Computed values

[RPBE] orthorhombic Al₂InN₃ (No. 36), neutral indium monovacancy (V_In), 48-atom cell, from the pure elements (remark: doubtful: it includes the strain energy of another functional's geometry): formation energy = 5.29 eV
[HSE06] rhombohedral Bi₂SSe₂ (No. 166), atomically thin sheet, 2 layers: calculated minimum direct energy gap = 0.975 eV
[WC] wurtzite InSb, (101̄0) surface plane, 16.2 Å film: ionization potential (IP) = 4.46 eV; vs observed: InSb (F-43m): ionisation energy 4.77 eV (photothreshold)
[PBEsol] hexagonal Mn₃Pt (No. 194), (0001) surface plane, 4.0 Å film (remark: doubtful): nearest-neighbor distance averaged over all atoms = 2.316 Å, height difference between the highest and lowest nuclei in the film = 1.984 Å, closest atom–atom distance = 2.250 Å